When MnCuF6 (R-3) is calculated with CHGNet 0.3.0 (machine-learned potential) (remark: not the ground state; without LO-TO splitting), the highest phonon wavenumber at q = 0 (without LO–TO splitting) is 497 1/cm.
We ran DFT-PBEsol on antiperovskite La3InO and found that its electronic DOS in a window of about ±0.2 eV centered on the Fermi energy is 0.620 states/eV per atom.
We ran DFT-PBEsol on K4IBrCl2F4 (Amm2) (-3% biaxial strain in the (001) plane) and found that its static relative permittivity is 7.0.
We ran SevenNet-0 (machine-learned potential) on NbMo3CN (Imm2) and found that its shear modulus (VRH average) is 100.2 GPa, its modulus of elasticity (Hill average) is 265.7 GPa, its Poisson's ratio ν_H in the Hill approximation is 0.325, its aggregate compressional wave velocity V_P is 6.656 km s⁻¹, its polycrystalline transverse sound velocity is 3.388 km s⁻¹ and its Debye temperature from elastic wave velocities is 482.1 K.
We ran DFT (LDA) on BaMg2Sb2 (I4/mmm) (on the lattice of BaMg2Bi2) and found that its calculated E_g is 0.43 eV.
When MnSc2O (R3m) is calculated with r2SCAN+rVV10, the ΔE_f is -1.59 eV atom⁻¹.
When Rh6CuNiAl4 (I4/mmm) (-0.75% biaxial strain in the (100) plane) is calculated with DFT-r2SCAN (remark: without LO-TO splitting), the highest phonon wavenumber at q = 0 (without LO–TO splitting) is 381 1/cm.
We ran DFT (LDA) on 3R-GaSe (+1.5% shear strain between [11-20] and [1-100]) and found that its softest optical mode frequency at q = 0 (negative if unstable) is 56.17 1/cm.
We ran v2-sregTM on NbPd2Al (P4/mmm) (at 8 GPa) and found that its calculated E_g is 0.00 eV.
We ran LAK on Ta2WN3 (Amm2) and found that its electronic DOS in a window of about ±0.2 eV centered on the Fermi energy is 0.349 states/eV per atom.
When ordered Rb0.8K0.2H (R-3m) (-2% biaxial strain in the (0001) plane) is calculated with DFT-PBEsol, the volume per atom is 24.5 Å³/atom.
We ran DFT-PBEsol on ordered In2As0.5P0.5Bi (I-4) (+1.5% biaxial strain in the (001) plane) and found that its softest optical mode frequency at q = 0 (negative if unstable) is 31.52 1/cm.